First-principles data

ordered Ge₀.₈Si₀.₂ (C2/m), neutral H interstitial defect, 30-atom cell, Si-rich growth conditions | DFT-r2SCAN (remark: doubtful: it includes the strain energy of another functional's geometry) | defect formation energy 1.7 eV
WMoS₂Te₂ (P3m1), neutral antisite W on the Mo sublattice, 24-atom simulation cell, with respect to the elemental phases | LAK (remark: doubtful: it includes the strain energy of another functional's geometry) | defect formation energy 0.5 eV